interstitial H at the Σ5 (310)[001] symmetric tilt grain boundary in θ-CuAl2, 1.1 solute atoms per nm² | DFT (r2SCAN) (remark: not checked against measurements; may include another fault beside the boundary; the solute's site lies off the boundary plane) | lowest segregation energy relative to the same kind of site in bulk CuAl2 (negative if bound): 0.03 eV